Simulation summary

crystal  theory  remark  binding energy (positive if they attract) (between neutral defects) [eV]
substitutional O on one Se site with an adjacent Se vacancy on the opposite side of free-standing monolayer 2H-WSe₂  rev-vdW-DF2  not checked against measurements  0.18